Calculated properties

We ran r²SCAN on the 155Gd Mössbauer spectrum of orthorhombic Gd2ThP3 (space group No. 71) and found that its Gd isomer shift relative to the SmPd3 source is 0.54 mm/s, its Gd quadrupole coupling constant is -0.27 mm/s, its electric field gradient Vzz at Gd is -0.62 ×10²¹ V/m² and its quadrupole asymmetry parameter for gadolinium is 0.94.
We ran r²SCAN on the 155Gd Mössbauer spectrum of tetragonal GdB2C2 (space group No. 127) and found that its Gd isomer shift relative to the SmPd3 source is 0.66 mm/s, its Gd quadrupole coupling constant is 0.46 mm/s, its electric field gradient Vzz at Gd is 1.05 ×10²¹ V/m² and its quadrupole asymmetry parameter for gadolinium is 0.00.
We ran r²SCAN on the 155Gd Mössbauer spectrum of cubic Gd3Ni6Si2 (space group No. 229) and found that its Gd isomer shift relative to the SmPd3 source is 0.18 mm/s, its Gd quadrupole coupling constant is 7.20 mm/s, its electric field gradient Vzz at Gd is 16.3 ×10²¹ V/m² and its quadrupole asymmetry parameter for gadolinium is 0.01.
When the 155Gd Mössbauer spectrum of monoclinic Gd2W3O12 is calculated with r²SCAN, the Gd isomer shift relative to the SmPd3 source is 0.58 mm/s, the Gd quadrupole coupling constant is -1.92 mm/s, the electric field gradient Vzz at Gd is -4.36 ×10²¹ V/m² and the quadrupole asymmetry parameter for gadolinium is 0.38.
When the 155Gd Mössbauer spectrum of Li3GdAs2 (space group P-3m1) is calculated with r²SCAN, the Gd isomer shift relative to the SmPd3 source is 0.54 mm/s, the Gd quadrupole coupling constant is -0.89 mm/s, the electric field gradient Vzz at Gd is -2.01 ×10²¹ V/m² and the quadrupole asymmetry parameter for gadolinium is 0.00.
We ran r²SCAN on the 155Gd Mössbauer spectrum of hexagonal Gd3Pt2Tl3 (space group No. 189) and found that its Gd isomer shift relative to the SmPd3 source is 0.37 mm/s, its Gd quadrupole coupling constant is 5.62 mm/s, its electric field gradient Vzz at Gd is 12.8 ×10²¹ V/m² and its quadrupole asymmetry parameter for gadolinium is 0.52.
When the 155Gd Mössbauer spectrum of GdCuSi (space group P63/mmc) is calculated with r²SCAN, the Gd isomer shift relative to the SmPd3 source is 0.48 mm/s, the Gd quadrupole coupling constant is -1.37 mm/s, the electric field gradient Vzz at Gd is -3.12 ×10²¹ V/m² and the quadrupole asymmetry parameter for gadolinium is 0.00.
When the 155Gd Mössbauer spectrum of cubic LiGdRhSb (space group No. 216) is calculated with r²SCAN, the Gd isomer shift relative to the SmPd3 source is 0.35 mm/s, the Gd quadrupole coupling constant is -0.02 mm/s, the electric field gradient Vzz at Gd is -0.04 ×10²¹ V/m² and the quadrupole asymmetry parameter for gadolinium is 0.00.
We ran r²SCAN+rVV10 on the 155Gd Mössbauer spectrum of rhombohedral KGdTeSe (space group No. 160) and found that its Gd isomer shift relative to the SmPd3 source is 0.53 mm/s, its Gd quadrupole coupling constant is 0.95 mm/s, its electric field gradient Vzz at Gd is 2.15 ×10²¹ V/m² and its quadrupole asymmetry parameter for gadolinium is 0.02.
We ran r²SCAN on the 155Gd Mössbauer spectrum of orthorhombic GdYScSbO7 (space group No. 74) and found that its Gd isomer shift relative to the SmPd3 source is 0.59 mm/s, its Gd quadrupole coupling constant is 6.65 mm/s, its electric field gradient Vzz at Gd is 15.1 ×10²¹ V/m² and its quadrupole asymmetry parameter for gadolinium is 0.99.
We ran r²SCAN on the 155Gd Mössbauer spectrum of orthorhombic GdSnGe (space group No. 63) and found that its Gd isomer shift relative to the SmPd3 source is 0.58 mm/s, its Gd quadrupole coupling constant is -1.49 mm/s, its electric field gradient Vzz at Gd is -3.39 ×10²¹ V/m² and its quadrupole asymmetry parameter for gadolinium is 0.84.
When the 155Gd Mössbauer spectrum of rhombohedral GdAg3Te3 (space group No. 148) is calculated with r²SCAN+rVV10, the Gd isomer shift relative to the SmPd3 source is 0.60 mm/s, the Gd quadrupole coupling constant is 1.81 mm/s, the electric field gradient Vzz at Gd is 4.12 ×10²¹ V/m² and the quadrupole asymmetry parameter for gadolinium is 0.00.
When the 155Gd Mössbauer spectrum of monoclinic K3GdAt6 (space group No. 5) is calculated with r²SCAN+rVV10, the Gd isomer shift relative to the SmPd3 source is 0.54 mm/s, the Gd quadrupole coupling constant is 0.87 mm/s, the electric field gradient Vzz at Gd is 1.98 ×10²¹ V/m² and the quadrupole asymmetry parameter for gadolinium is 0.81.
We ran r²SCAN on the 155Gd Mössbauer spectrum of hexagonal BaGdSi4N7 (space group No. 186) and found that its Gd isomer shift relative to the SmPd3 source is 0.36 mm/s, its Gd quadrupole coupling constant is -1.52 mm/s, its electric field gradient Vzz at Gd is -3.46 ×10²¹ V/m² and its quadrupole asymmetry parameter for gadolinium is 0.00.
When the 155Gd Mössbauer spectrum of C4H5GdN2O7S (space group P21/c) is calculated with r²SCAN+rVV10, the Gd isomer shift relative to the SmPd3 source is 0.58 mm/s, the Gd quadrupole coupling constant is 3.41 mm/s, the electric field gradient Vzz at Gd is 7.74 ×10²¹ V/m² and the quadrupole asymmetry parameter for gadolinium is 0.71.
When the 155Gd Mössbauer spectrum of Fr2TlGdF6 (space group Fm-3m) is calculated with r²SCAN, the Gd isomer shift relative to the SmPd3 source is 0.53 mm/s and the Gd quadrupole coupling constant is 0.00 mm/s.
When the 155Gd Mössbauer spectrum of GdRh2 (space group Fd-3m) is calculated with r²SCAN, the Gd isomer shift relative to the SmPd3 source is 0.23 mm/s and the Gd quadrupole coupling constant is 0.00 mm/s.
We ran r²SCAN on the 155Gd Mössbauer spectrum of Ruddlesden-Popper SrGd2Al2O7 and found that its Gd isomer shift relative to the SmPd3 source is 0.57 mm/s, its Gd quadrupole coupling constant is -9.04 mm/s, its electric field gradient Vzz at Gd is -20.5 ×10²¹ V/m² and its quadrupole asymmetry parameter for gadolinium is 0.00.
When the 155Gd Mössbauer spectrum of orthorhombic LiGdO2 (space group No. 62) is calculated with r²SCAN, the Gd isomer shift relative to the SmPd3 source is 0.47 mm/s, the Gd quadrupole coupling constant is 3.32 mm/s, the electric field gradient Vzz at Gd is 7.54 ×10²¹ V/m² and the quadrupole asymmetry parameter for gadolinium is 0.70.
When the 155Gd Mössbauer spectrum of tetragonal KGdTa2O7 (space group No. 123) is calculated with r²SCAN, the Gd isomer shift relative to the SmPd3 source is 0.73 mm/s, the Gd quadrupole coupling constant is 2.02 mm/s, the electric field gradient Vzz at Gd is 4.59 ×10²¹ V/m² and the quadrupole asymmetry parameter for gadolinium is 0.00.
When the 155Gd Mössbauer spectrum of orthorhombic Gd(OH)2Cl (space group No. 62) is calculated with r²SCAN+rVV10, the Gd isomer shift relative to the SmPd3 source is 0.56 mm/s, the Gd quadrupole coupling constant is 7.42 mm/s, the electric field gradient Vzz at Gd is 16.8 ×10²¹ V/m² and the quadrupole asymmetry parameter for gadolinium is 0.03.
When the 155Gd Mössbauer spectrum of BaGdCl5 (space group C2/c) is calculated with r²SCAN+rVV10, the Gd isomer shift relative to the SmPd3 source is 0.61 mm/s, the Gd quadrupole coupling constant is 3.96 mm/s, the electric field gradient Vzz at Gd is 9.01 ×10²¹ V/m² and the quadrupole asymmetry parameter for gadolinium is 0.88.
When the 155Gd Mössbauer spectrum of hexagonal GdPdP (space group No. 194) is calculated with r²SCAN, the Gd isomer shift relative to the SmPd3 source is 0.57 mm/s, the Gd quadrupole coupling constant is -0.40 mm/s, the electric field gradient Vzz at Gd is -0.91 ×10²¹ V/m² and the quadrupole asymmetry parameter for gadolinium is 0.00.
When the 155Gd Mössbauer spectrum of tetragonal GdBi2O4Cl (space group No. 123) is calculated with r²SCAN, the Gd isomer shift relative to the SmPd3 source is 0.53 mm/s, the Gd quadrupole coupling constant is -3.15 mm/s, the electric field gradient Vzz at Gd is -7.15 ×10²¹ V/m² and the quadrupole asymmetry parameter for gadolinium is 0.00.
When the 155Gd Mössbauer spectrum of tetragonal GdRh2In (space group No. 123) is calculated with r²SCAN, the Gd isomer shift relative to the SmPd3 source is 0.06 mm/s, the Gd quadrupole coupling constant is 2.81 mm/s, the electric field gradient Vzz at Gd is 6.39 ×10²¹ V/m² and the quadrupole asymmetry parameter for gadolinium is 0.00.
When the 155Gd Mössbauer spectrum of monoclinic GdMoO4F (space group No. 14) is calculated with r²SCAN, the Gd isomer shift relative to the SmPd3 source is 0.58 mm/s, the Gd quadrupole coupling constant is 4.12 mm/s, the electric field gradient Vzz at Gd is 9.35 ×10²¹ V/m² and the quadrupole asymmetry parameter for gadolinium is 0.59.
We ran r²SCAN on the 155Gd Mössbauer spectrum of trigonal Gd2HfN3 (space group No. 164) and found that its Gd isomer shift relative to the SmPd3 source is 0.45 mm/s, its Gd quadrupole coupling constant is -2.92 mm/s, its electric field gradient Vzz at Gd is -6.64 ×10²¹ V/m² and its quadrupole asymmetry parameter for gadolinium is 0.00.
We ran r²SCAN on the 155Gd Mössbauer spectrum of tetragonal GdTl (space group No. 123) and found that its Gd isomer shift relative to the SmPd3 source is 0.42 mm/s, its Gd quadrupole coupling constant is 0.54 mm/s, its electric field gradient Vzz at Gd is 1.24 ×10²¹ V/m² and its quadrupole asymmetry parameter for gadolinium is 0.00.
We ran r²SCAN on the 155Gd Mössbauer spectrum of Gd2W2O7 (space group I41/a) and found that its Gd isomer shift relative to the SmPd3 source is 0.60 mm/s, its Gd quadrupole coupling constant is -9.72 mm/s, its electric field gradient Vzz at Gd is -22.1 ×10²¹ V/m² and its quadrupole asymmetry parameter for gadolinium is 0.59.
When the 155Gd Mössbauer spectrum of GdAgGe (space group P-62m) is calculated with r²SCAN, the Gd isomer shift relative to the SmPd3 source is 0.48 mm/s and the quadrupole asymmetry parameter for gadolinium is 0.43.
We ran r²SCAN on the 155Gd Mössbauer spectrum of tetragonal Ba2GdNbO6 (space group No. 87) and found that its Gd isomer shift relative to the SmPd3 source is 0.44 mm/s, its Gd quadrupole coupling constant is -0.01 mm/s, its electric field gradient Vzz at Gd is -0.025 ×10²¹ V/m² and its quadrupole asymmetry parameter for gadolinium is 0.00.
When the 155Gd Mössbauer spectrum of tetragonal GdCo4B4 (space group No. 137) is calculated with r²SCAN, the Gd isomer shift relative to the SmPd3 source is 0.44 mm/s, the Gd quadrupole coupling constant is -2.63 mm/s, the electric field gradient Vzz at Gd is -5.97 ×10²¹ V/m² and the quadrupole asymmetry parameter for gadolinium is 0.00.